formula  symmetry  case  theory  remark  E$_{f}$ [eV/atom]
Cr3C  Pnma  -  LDA  doubtful: it includes the strain energy of another functional's geometry  -0.16
orthorhombic Zr$_{3}$PbC  Cmcm, #63  -  GGA-PBEsol  -  -0.65
cubic La$_{2}$NiCu  Fm$\bar{3}$m, #225  -  HSE  doubtful: it includes the strain energy of another functional's geometry  -0.19
Hf2Sn  P63/mmc  -  HSE  -  -0.32
tetragonal Lu$_{2}$Mn$_{2}$O$_{3}$Se$_{2}$  I4/mmm, #139  -  r²SCAN  not the ground state; doubtful  -2.38
rhombohedral Co$_{4}$PtMn$_{3}$  R3m, #160  -  LDA  doubtful: it includes the strain energy of another functional's geometry  0.10
hexagonal NdZnAl  P$\bar{6}$2m, #189  -  r²SCAN  -  -0.42
SrZnSn  P-6m2  -  GGA-PBEsol  -  -0.51
Sr3RuFe2S9  P-3m1  -  SCAN+rVV10  doubtful: it includes the strain energy of another functional's geometry  -1.00
hexagonal Nb$_{6}$FeSb$_{2}$  P$\bar{6}$2m, #189  -  PET-OMat-S (machine-learned potential)  -  -0.11
PtCuPTe2  Cmc21  -  r²SCAN  -  -0.28
monoclinic Hf$_{2}$Ru$_{3}$Ni$_{4}$  C2/m, #12  -  optPBE-vdW  doubtful: it includes the strain energy of another functional's geometry  -0.26
ErAgS2  I41md  -  r²SCAN  -  -1.56
Ti2Cu3Ga  Cmmm  -  BLYP  doubtful: it includes the strain energy of another functional's geometry  -0.03
orthorhombic In$_{5}$Al$_{2}$P$_{5}$As$_{2}$  Imm2, #44  -  GGA-PBEsol  -  -0.28
monoclinic Mg$_{5}$NbO$_{6}$  C2/m, #12  -  GGA-PBEsol  doubtful: a missing or small moment may come from starting with too little spin, or none  -2.39
tetragonal yttrium titanium tantalate  P4$_{2}$nm, #102  -  GGA-PBEsol  -  -3.22
cubic GaGeBi$_{2}$  Fm$\bar{3}$m, #225  -  LAK  -  0.50
monoclinic Rb$_{2}$Li$_{2}$HfTe$_{4}$  C2/m, #12  -  PET-OMat-S (machine-learned potential)  -  -1.01
tetragonal Cu$_{2}$AlBO$_{4}$  I$\bar{4}$, #82  -  GGA-PBEsol  -  -1.72
orthorhombic C$_{4}$H$_{6}$N$_{2}$S$_{2}$Pb  Pmmn, #59  -  r²SCAN+rVV10+SOC  -  0.04
tetragonal HfFeIr$_{2}$Co$_{2}$Al$_{2}$  P$\bar{4}$m2, #115  -  MACE-MPA-0 (machine-learned potential)  -  -0.59
hexagonal Zr$_{3}$Co$_{2}$In$_{3}$  P$\bar{6}$2m, #189  -  GGA-PBEsol  -  -0.41
trigonal RbInBiH  P3m1, #156  -  r²SCAN  -  -0.34
Al2Pt3Cu2  R3m  -  PET-OMat-S (machine-learned potential)  -  -0.38
orthorhombic CaSn$_{2}$Se$_{3}$  Immm, #71  -  PET-OMat-S (machine-learned potential)  -  -0.94
trigonal Ba$_{2}$PbS$_{3}$  P$\bar{3}$m1, #164  ordering with P3m1 symmetry, 17% of pairs unlike  r²SCAN  -  -1.83
tetragonal NaAlSe$_{2}$  I$\bar{4}$2d, #122  -  SCAN+rVV10  doubtful: it includes the strain energy of another functional's geometry  -1.19
triclinic MgGaInSe$_{2}$STe  P1, #1  -  HSE  -  -0.83
trigonal InAl$_{2}$P$_{2}$As  P3m1, #156  -  TPSS  doubtful: it includes the strain energy of another functional's geometry  -0.42
triclinic Au$_{2}$InAlSSe$_{3}$  P1, #1  -  PET-OMAD-S (machine-learned potential)  -  -0.41
LuNbS4  C2/c  -  WC  doubtful: it includes the strain energy of another functional's geometry  -1.48